First-principles data

crystal & space group & method & transparency bandwidth above the lowest plasmon energy [eV] & bandwidth of hyperbolic dispersion [eV] & chroma & L* & CIELAB a* & b* (yellowness/blueness) \\
\hline
Cu4SiS5 & I-4 & DFT (r2SCAN) & 0.00 & 0.00 & 18 & 38 & -15 & -9 \\
Sc$_{4}$Ca$_{3}$O$_{8}$ & C2/m & DFT (r2SCAN) & 3.17 & 0.11 & 53 & 40 & 41 & 34 \\
Bi$_{4}$Ba$_{3}$O$_{12}$ & Im$\bar{3}$m & DFT (r2SCAN) & 0.23 & 0.00 & 9 & 36 & -3 & -8 \\
TiZr$_{2}$Sc$_{5}$N$_{8}$ & R$\bar{3}$m & DFT (r2SCAN) & 0.07 & 0.00 & 24 & 44 & 23 & -5 \\
Sc$_{2}$Bi$_{2}$La$_{2}$Sr$_{3}$O$_{7}$ & I4/mmm & DFT (r2SCAN) & 1.06 & 1.61 & 24 & 39 & 21 & -12 \\
Bi$_{3}$Na & Pmmm & DFT (r2SCAN) & 0.07 & 0.08 & 2 & 89 & 0.00 & -2 \\
TaLi$_{2}$O$_{3}$ & Immm & r2SCAN+rVV10 & 2.29 & 2.19 & 11 & 65 & -4 & 10 \\
Hf$_{3}$LiN$_{4}$ & I4/mmm & DFT (r2SCAN) & 0.46 & 0.27 & 22 & 42 & 8 & -21 \\
Sc3O4 & Fd-3m & DFT (r2SCAN) & 3.59 & 0.00 & 45 & 22 & 45 & -4 \\
Al$_{2}$PtNiSi$_{2}$ & P$\bar{4}$m2 & DFT (r2SCAN) & 0.00 & 0.00 & 29 & 59 & 27 & -10 \\